Calculated properties

Compound	Symmetry	Case	Theory	Remark	Result
W2ZrB2	I4/mmm	-	DFT-PBEsol	-	density of states within about 0.2 eV of the Fermi level 0.309 states/eV per atom; Drude plasma energy (mean over directions) 5.198 eV; Drude plasma energy (in the basal plane) 5.332 eV; Drude plasma energy (along c) 4.919 eV; resistivity times mean free path, ρλ (mean over directions) 13.24 10⁻¹⁶ Ω m²; resistivity times mean free path, ρλ (in the basal plane) 12.41 10⁻¹⁶ Ω m²
ordered Cd0.5Zn0.5S	R3m	-	hybrid DFT (HSE06)	-	calculated band gap 2.45 eV
TaZrBa2O6	Fm-3m	-	DFT (r2SCAN)	-	bulk modulus 178 GPa
lutetium dititanate	C2/m	-	DFT (r2SCAN)	without LO-TO splitting	highest zone-center phonon frequency 857 cm⁻¹
K2ZrClI3Br2	Cm	-	PBE0	doubtful: this method may have relaxed the cell to another structure than the given one	volume 40.2 Å³ per atom
AgHS	Aem2	-	r2SCAN+D3(BJ)	doubtful: it relaxed to a cell whose proportions differ from the given one's by over 8%	volume 18.1 Å³ per atom
ordered Cd0.75Hg0.25Se	R3m	-	GAM	-	calculated band gap 0.21 eV
Ca2Pt5AuAl4	Cmmm	+1.5% uniaxial strain along [001]	WC	-	uniaxial stress, positive in tension 3.237 GPa